Computed values

Compound & Space group & Case & Theory & Remark & Result \\
\hline
MgSe2O5 & Pbcn & Cu on Mg's site, in the growth that favours it most & r²SCAN with HSE06 band edges & further charges may be stable & ΔE$_{f}$(q = +1) with the Fermi energy at the VBM -0.26 eV; ΔE$_{f}$(q = 0) with the Fermi energy at the VBM 0.40 eV; ΔE$_{f}$(q = -1) with the Fermi energy at the VBM 3.12 eV \\
BeZn$_{3}$Te$_{4}$ & I$\bar{4}$2m & Zn$_\text{Te}$, under the most favorable growth conditions for the defect & r²SCAN+rVV10 with HSE06 band edges & - & ΔE$_{f}$(q = -4) with the Fermi energy at the VBM 12.68 eV \\
Cd$_{5}$SeS$_{4}$ & R3m & N$_\text{S}$, 3a site, fractional coordinates 0, 0, 0.25, growth limit where the defect forms most readily & r²SCAN+rVV10 with HSE06 band edges & further charges may be stable & ΔE$_{f}$(q = +2) with the Fermi energy at the VBM 3.44 eV; ΔE$_{f}$(q = +1) with the Fermi energy at the VBM 3.63 eV; ΔE$_{f}$(q = 0) with the Fermi energy at the VBM 3.42 eV; ΔE$_{f}$(q = -1) with the Fermi energy at the VBM 3.76 eV \\
Al3O3N & R-3m & O on N's site, in the growth that favours it most & r²SCAN with HSE06 band edges & - & ΔE$_{f}$(q = +1) with the Fermi energy at the VBM -3.63 eV \\